Computed values

1. Zn2SnO4 (space group Pbam), +0.5% biaxial strain in the (001) plane: PET-OMAD-S (machine-learned potential) ΔE vs. the undeformed cell 0.447 meV/atom, half-trace of the in-plane stress tensor (compression negative) 1.231 GPa
2. ferroelectric LiTaO₃, +1.5% [11-20] uniaxial strain, lateral dimensions fixed: PET-MAD-S 1.6+D3(BJ) (machine-learned potential) ΔE vs. the undeformed cell 1.649 meV/atom, axial stress under uniaxial loading (tensile positive) 3.405 GPa
3. Si2GeSn (space group P3m1), +0.8% biaxial strain in the (11-20) plane: GFN1-xTB (tight binding) ΔE vs. the undeformed cell 1.020 meV/atom, half-trace of the in-plane stress tensor (compression negative) 0.813 GPa
4. GaAl2Sb3 (space group P3m1), +1.6% biaxial strain in the (10-10) plane: PET-OMAD-S+D3(BJ) (machine-learned potential) ΔE vs. the undeformed cell 4.623 meV/atom, half-trace of the in-plane stress tensor (compression negative) 1.622 GPa
5. BiSbSeTe2 (space group Cm), -3% biaxial strain in the (001) plane: PET-OMat-S+D3(BJ) (machine-learned potential) ΔE vs. the undeformed cell 9.306 meV/atom, half-trace of the in-plane stress tensor (compression negative) -1.573 GPa
6. CdSn₃S₄ (space group R-3m), ε_[0001] = +3%, uniaxial: DFT (PBE) ΔE vs. the undeformed cell 3.718 meV/atom, axial stress under uniaxial loading (tensile positive) 1.738 GPa
7. wurtzite InAs (space group P63mc), +2.4% biaxial strain in the (11-20) plane: SevenNet-l3i5 (machine-learned potential) ΔE vs. the undeformed cell 8.995 meV/atom, half-trace of the in-plane stress tensor (compression negative) 2.018 GPa
8. ZrSn₂GeSi₂N₈ (space group Pm), ε_[001] = -1.5%, uniaxial: DFT (PBE) ΔE vs. the undeformed cell 1.009 meV/atom, axial stress under uniaxial loading (tensile positive) -1.358 GPa
9. MgZnO2 (space group P3m1), +0.5% biaxial strain in the (0001) plane: LDA+U ΔE vs. the undeformed cell 0.205 meV/atom, half-trace of the in-plane stress tensor (compression negative) 0.947 GPa
10. Ti₃Nb₂N₅ (space group R-3m), -1.6% isotropic strain within the (10-10) plane: PET-OMAD-S (machine-learned potential) ΔE vs. the undeformed cell 7.669 meV/atom, half-trace of the in-plane stress tensor (compression negative) -7.816 GPa
11. ordered ZnS₀.₂Te₀.₈ (space group R3m), ε_biax = +2.4% in the (0001) plane, all other strains zero: Stillinger-Weber (force field) ΔE vs. the undeformed cell 14.06 meV/atom, half-trace of the in-plane stress tensor (compression negative) 3.228 GPa
12. GeSiO4 (space group P21/c), -0.5% uniaxial strain along [100]: DFT (PBE) ΔE vs. the undeformed cell 0.216 meV/atom, axial stress under uniaxial loading (tensile positive) -1.579 GPa
13. Ag5NiSn2 (space group Pmmn), +1.6% biaxial strain in the (100) plane: PET-OMat-S (machine-learned potential) ΔE vs. the undeformed cell 2.402 meV/atom, half-trace of the in-plane stress tensor (compression negative) 1.286 GPa
14. alpha-Sn, ε_biax = +1% in the (001) plane, all other strains zero: MACE-MPA-0 (machine-learned potential) ΔE vs. the undeformed cell 1.718 meV/atom, half-trace of the in-plane stress tensor (compression negative) 0.751 GPa
15. Ca3CdO4 (space group Cmmm), -0.5% uniaxial strain along [100]: DFT (r2SCAN) ΔE vs. the undeformed cell 0.227 meV/atom, axial stress under uniaxial loading (tensile positive) -0.896 GPa
16. Zr₂VRu₃Si₃ (space group Amm2), +4.5% [001] uniaxial strain, lateral dimensions fixed: SevenNet-0 (machine-learned potential) ΔE vs. the undeformed cell 25.35 meV/atom, axial stress under uniaxial loading (tensile positive) 11.25 GPa
17. TiTaWCo9 (space group P3m1), +1.2% uniaxial strain along [0001]: EAM (force field) ΔE vs. the undeformed cell 1.469 meV/atom, axial stress under uniaxial loading (tensile positive) 3.166 GPa
18. NaZnO4 (space group P2/m), +0.75% uniaxial strain along [010]: PET-OMat-S (machine-learned potential) ΔE vs. the undeformed cell 0.155 meV/atom, axial stress under uniaxial loading (tensile positive) 0.603 GPa
19. zinc blende GaAs, +3% isotropic strain within the (001) plane: DFT (r2SCAN) ΔE vs. the undeformed cell 14.84 meV/atom, half-trace of the in-plane stress tensor (compression negative) 3.352 GPa
20. In₂SiGeO₇ (space group Cm), ε_[001] = +0.8%, uniaxial: DFT (PBEsol) ΔE vs. the undeformed cell 0.281 meV/atom, axial stress under uniaxial loading (tensile positive) 1.064 GPa
21. NbBSi₂ (space group R3m), +1.5% isotropic strain within the (0001) plane: PET-OMAD-S (machine-learned potential) ΔE vs. the undeformed cell 2.599 meV/atom, half-trace of the in-plane stress tensor (compression negative) 1.902 GPa
22. BaSrTi₂O₆ (space group I4mm), under +5.4% shear between [100] and [001]: rigid-ion Morse (force field) (remark: doubtful) ΔE vs. the undeformed cell 14.58 meV/atom, shear stress σ_s 6.944 GPa
23. Pb4SnS3Se2 (space group I4mm), -0.5% uniaxial strain along [100]: DFT (r2SCAN) ΔE vs. the undeformed cell 0.142 meV/atom, axial stress under uniaxial loading (tensile positive) -0.311 GPa
24. CdGa₂S₄ (space group Fd-3m), ε_[001] = +2.4%, uniaxial: DFT (PBEsol) ΔE vs. the undeformed cell 1.257 meV/atom, axial stress under uniaxial loading (tensile positive) 0.879 GPa